- RbBS3 (space group P2_1/c): DFT (r2SCAN) formation energy per atom -0.87 eV atom⁻¹
- ilmenite-type NiTiO3, vanadium-on-nickel substitution, 1 out of 8: DFT (r2SCAN) length of lattice vector a 5.038 Å, lattice parameter c 13.75 Å, doped-site bond distance d_avg, averaged over the 6 nearest neighbours 2.070 Å, change in cell volume per atom 0.496 %
- LaPd2Ga (space group R-3m), (11-20) surface, 8.8 Å film: DFT-PBEsol work function 3.87 eV
- W2VSnS8 (tungsten vanadium tin sulfide) (space group Imm2): DFT (r2SCAN) average DOS within approximately ±0.4 eV of the Fermi level 0.206 states/eV per atom, electron spin polarization in an energy window around E_F 34.42 %, maximum spin magnetic moment on a single atom 1.240 μ_B